Simulation summary

orthorhombic TaNi2TeSe in #62 was studied in r²SCAN+rVV10, where its V/N equals 18.5 A^3/atom.